Simulation summary

## substitutional Be on the Pd site in amorphous Pd80Si20, site-averaged
PBEsol on r2SCAN geometries results
remark: not checked against measurements; a learned potential made the glass; some hops differ from the host atom's; only 2 sites gave a value; sites were chosen for an easy hop of the host's atom
binding energy to a neighbouring Pd vacancy (positive if they attract): -0.10 eV